Calculated properties

TASK gives gahnite (Al₂ZnO₄) a calculated widest gap near the Fermi level of 5.937 eV and a calculated gap between filled and empty levels of 5.937 eV. HSE06 predicts that the neutral Bi self-interstitial in BiRu₂O₆ [P3̄1m] (27-atom cell, from the pure elements) (remark: doubtful: it includes the strain energy of another functional's geometry) has a formation energy of -0.98 eV. r2SCAN+D3(BJ) predicts that a substitutional Cu impurity at the Pb site in Pb₂BaC₂O₆F₂ [R3̄m] (1 in 8) has a net spin moment of the cell of 1 μB and a largest spin moment on one atom of 0.664 μB. r2SCAN predicts that Nb₃Ta₅C₂N₂ [P3m1] has a lattice constant a of 3.113 Å and a lattice constant c of 19.58 Å. r2SCAN gives MnLiNaBr₂Cl₂ [Pm] a mean distance from Li to its 6 nearest neighbours of 2.669 Å and a mean distance from Na to its 6 nearest neighbours of 2.871 Å. WC gives MgPt12Ga3 [P4/mmm] a density of states within about 0.4 eV of the Fermi level of 0.628 states/eV per atom. HSE06 predicts that PdNb₈ [I4/mmm] has a density of states within about 0.4 eV of the Fermi level of 0.719 states/eV per atom. r2SCAN gives NiPt₂Fe₃ [P4/mmm] a formation energy of -0.23 eV/atom. r2SCAN+rVV10 gives HfZrMoO6 [Cm] a net magnetic moment of 0.22 μB/atom. optB88-vdW predicts that Sn₃Pd₆Sr₃AsP₂ [Fmm2] has a calculated band gap of 0.00 eV. HSE12+SOC predicts that Al₃InP₂As₂ (112̄0) [R3m] (8.0 Å film) has a calculated band gap of 2.17 eV. HSE06 gives ordered Hf₂Sn₀.₅Ge₀.₅ (101) [P4/mcc] (8.4 Å film) a density of states within about 0.2 eV of the Fermi level of 0.464 states/eV per atom. PBEsol gives Pb₇S₅Se₂ (100) [P1̄] (8.2 Å film) an electron affinity of 3.72 eV. HSE06 gives a substitutional Sn impurity at the As site in ScNaAs₂O₇ [C2] (16.7% Sn) a calculated widest gap near the Fermi level of 3.106 eV, a calculated gap between filled and empty levels of 2.193 eV, a net spin moment of the cell of 1 μB and a largest spin moment on one atom of 0.834 μB. HSE06 predicts that a neutral Si monovacancy (site 8 of 11) in Ge₄Si₁₁C [Pm] (32-atom cell) has a density of states within about 0.4 eV of the Fermi level of 0.112 states/eV per atom. r2SCAN predicts that P substituting for B in hR24-WB3 [R-3m] (1 in 24) has a substitution energy of 2.68 eV. MACE-MPA-0 (machine-learned potential) predicts that Ti₃YO₆ [R3] has a volume of 11.4 Å³/atom. HSE06 gives SnCuPd₄ (010) [C2/m] (4.3 Å film) (remark: doubtful: it includes the strain energy of another functional's geometry) a surface energy of 1.39 J/m2. HSE06+D3(BJ) gives a 2D slab of NiSe₂ [P3̄m1] (5 layers) a calculated band gap of 0.00 eV. r2SCAN gives GaCd₂Mg [Cmcm] (remark: doubtful: it relaxed to a cell whose proportions differ from the given one's by over 8%) a density of states within about 0.4 eV of the Fermi level of 0.252 states/eV per atom and an energy of mixing from Mg3Ga and Cd3Ga in the Cmcm structure of -39.38 meV/atom. r2SCAN predicts that a neutral Si monovacancy (site 7 of 7) in Si₇C₅ [Pm] (24-atom cell, C-rich) has a formation energy of 1.45 eV. PBEsol predicts that a substitutional Ti impurity at the W site in Mn₄WNb [F4̄3m] (1 in 4) (remark: doubtful) has a net spin moment of the cell of 3.009 μB. HISS gives a 2D slab of MoWSe₂Te₂ an ionization energy of 5.42 eV. rev-vdW-DF2 gives a neutral vanadium-on-Te antisite (site 5 of 7) in VMo₃SeTe₇ [P3m1] (36-atom cell) (remark: doubtful: the moment doesn't fit the electron count, so bands are partly filled on this k-mesh) a calculated gap between filled and empty levels of 0.000 eV. r2SCAN predicts that Sn₃Ba [I4/mmm] has a density of states within about 0.4 eV of the Fermi level of 0.460 states/eV per atom, a shear modulus (Hill average) of 23.88 GPa, a Young's modulus (Hill average) of 59.31 GPa, an elastic constant C11 of 72.43 GPa, an elastic constant C12 of 20.87 GPa and an elastic constant C13 of 22.85 GPa. HISS gives CrTaHfN₃ [C2/m] a calculated band gap of 0.00 eV. HSE06 predicts that Pd5Ag2 [C2/c] has a density of states within about 0.4 eV of the Fermi level of 0.702 states/eV per atom. mTASK predicts that a neutral As monovacancy in Be₂SrPAs [I4mm] (25-atom cell) has a calculated widest gap near the Fermi level of 1.537 eV and a calculated gap between filled and empty levels of 0.000 eV. PET-OMat-S (machine-learned potential) predicts that MoTa₂Ti₆ (0001) [P3̄] (5.6 Å film) has a surface energy of 2.03 J/m2. r2SCAN gives a substitutional Ag impurity at the Ti site (6-fold site) in NiTi₂ [Fd3̄m] (1 in 16) a density of states within about 0.4 eV of the Fermi level of 1.236 states/eV per atom. HSE12 gives a substitutional S impurity at the Se site (site 4 of 4) in Zn₅Cd₃Se₄Te₄ [R3m] (1 in 12) a calculated widest gap near the Fermi level of 1.184 eV and a calculated gap between filled and empty levels of 1.184 eV. PBEsol gives Ni₂RuFe₅Co₈ [Fmm2] a formation energy of 0.06 eV/atom.